DFT results

We ran r2SCAN+rVV10 on Ce-doped antipolar orthorhombic Pbca Hf<sub>0.5</sub>Zr<sub>0.5</sub>O<sub>2</sub> with 12.5% of the cation sites occupied by Ce (in-plane lattice fixed to the polar phase's (111) plane at -2% biaxial strain, most stable orientation of this phase, one Hf<sub>14</sub>Zr<sub>14</sub>Ce<sub>4</sub>O<sub>64</sub> special quasirandom structure) and found that its mean Bader charge of Ce is 2.41 e, its mean Bader charge of Hf is 2.73 e, its mean Bader charge of Zr is 2.69 e and its mean Bader charge of O is -1.33 e.